DFT results

hydrogenated amorphous silicon carbide (SiC:H) with 42% H (modelled as Si40C44H60), reaction Si-Si + CH3OH → Si-OCH3 + H-Si of one molecule with one Si-Si bond, at one 2.38 Å bond picked as typical, with the attacked Si bonded to 3 C and 1 Si, and the leaving Si to 3 C and 1 Si at angles of 97°, 109° and 115° to the bond by r2SCAN+rVV10 (remark: not checked against measurements; the glass is a bond-switching model) => energy of the molecular precursor state relative to the gas-phase molecule plus the empty glass -0.66 eV
organosilicate glass (SiCOH) with 25% of its bridges as Si-CH2-Si (Si32C16O48H32 model), reaction Si-C + HBr → Si-Br + H-C of one molecule with one Si-C bond, at one 1.85 Å bond picked as typical, with the attacked Si bonded to 2 O and 2 C, and the leaving C to 2 H and 2 Si at angles of 109°, 109° and 110° to the bond by r2SCAN on r2SCAN+rVV10 geometries (remark: not checked against measurements; the glass is a bond-switching model) => energy of the molecular precursor state relative to the gas-phase molecule plus the empty glass 0.55 eV
amorphous GeS2, reaction Ge-S + H2S → Ge-SH + H-S of one molecule with one Ge-S bond, at one 2.26 Å bond picked as typical, with the attacked Ge bonded to 4 S, and the leaving S to 2 Ge at an angle of 82° to the bond by PBE0-D3(BJ) on r2SCAN+rVV10 geometries (remark: not checked against measurements; a learned potential made the glass) => energy of the molecular precursor state relative to the gas-phase molecule plus the empty glass 0.67 eV
As2Se3 with an amorphous structure, reaction As-Se + HF → As-F + H-Se of one molecule with one As-Se bond, at one 2.4 Å bond picked as typical, with the attacked As bonded to 3 Se, and the leaving Se to 2 As at an angle of 106° to the bond by rev-vdW-DF2 on r2SCAN+rVV10 geometries (remark: not checked against measurements; a learned potential made the glass) => energy of the molecular precursor state relative to the gas-phase molecule plus the empty glass -0.26 eV
amorphous Si4O5N2, reaction Si-N + HCl → Si-Cl + H-N of one molecule with one Si-N bond, at one 1.62 Å bond picked for a low transition state, with the attacked Si bonded to 4 N, and the leaving N to 2 Si at an angle of 142° to the bond by r2SCAN on r2SCAN+rVV10 geometries (remark: not checked against measurements; a learned potential made the glass) => energy of the molecular precursor state relative to the gas-phase molecule plus the empty glass -0.15 eV
GeSe2 with an amorphous structure, reaction Ge-Se + HF → Ge-F + H-Se of one molecule with one Ge-Se bond, at one 2.4 Å bond picked for a low product, with the attacked Ge bonded to 4 Se, and the leaving Se to 2 Ge at an angle of 79° to the bond by PBE0-D3(BJ) on r2SCAN+rVV10 geometries (remark: not checked against measurements; a learned potential made the glass) => energy of the molecular precursor state relative to the gas-phase molecule plus the empty glass -0.30 eV
P-doped silica glass (PSG, atomic P/Si = 1/8, Si32P4O74 supercell), reaction P-O + CH3OH → P-OCH3 + H-O of one molecule with one P-O bond, at one 1.56 Å bond picked as typical, with the attacked P bonded to 4 O, and the leaving O to 1 P and 1 Si at an angle of 124° to the bond by r2SCAN+rVV10 (remark: not checked against measurements; the glass is a bond-switching model) => energy of the molecular precursor state relative to the gas-phase molecule plus the empty glass -0.03 eV
TiO2 with an amorphous structure, reaction Ti-O + HCl → Ti-Cl + H-O of one molecule with one Ti-O bond, at one 1.92 Å bond picked for a low transition state, with the attacked Ti bonded to 5 O, and the leaving O to 3 Ti at angles of 101° and 131° to the bond by PBE0-D3(BJ) on r2SCAN+rVV10 geometries (remark: not checked against measurements; a learned potential made the glass; the search is unsure in glasses with a metal) => energy of the molecular precursor state relative to the gas-phase molecule plus the empty glass 0.25 eV
TiSi2O6 with an amorphous structure, reaction Ti-O + NH3 → Ti-NH2 + H-O of one molecule with one Ti-O bond, at one 1.79 Å bond picked as typical, with the attacked Ti bonded to 5 O, and the leaving O to 2 Ti at an angle of 120° to the bond by r2SCAN+rVV10 (remark: not checked against measurements; a learned potential made the glass; other bonds change too; the search is unsure in glasses with a metal) => energy of the molecular precursor state relative to the gas-phase molecule plus the empty glass -0.66 eV
a-SiOₓ (x = 1.75, Si40O70 model), reaction Si-Si + HBr → Si-Br + H-Si of one molecule with one Si-Si bond, at one 2.32 Å bond picked for a low transition state, with the attacked Si bonded to 3 O and 1 Si, and the leaving Si to 3 O and 1 Si at angles of 104°, 114° and 115° to the bond by rev-vdW-DF2 on r2SCAN+rVV10 geometries (remark: not checked against measurements; the glass is a bond-switching model) => energy of the molecular precursor state relative to the gas-phase molecule plus the empty glass -0.34 eV
BPSG dielectric containing three boron and two phosphorus atoms per 14 silicon atoms (represented by Si28B6P4O75), reaction P-O + HCl → P-Cl + H-O of one molecule with one P-O bond, at one 1.57 Å bond picked for a low transition state, with the attacked P bonded to 4 O, and the leaving O to 1 P and 1 Si at an angle of 151° to the bond by r2SCAN+rVV10 (remark: not checked against measurements; the glass is a bond-switching model) => energy of the molecular precursor state relative to the gas-phase molecule plus the empty glass -0.51 eV